Compound, System, Functional, N(E) within ~0.2 eV of EF [states/eV per atom]
YIn6, "slab cut parallel to the (100) plane, ~10 Å thick, outermost In replaced by Ga", HSE, 0.372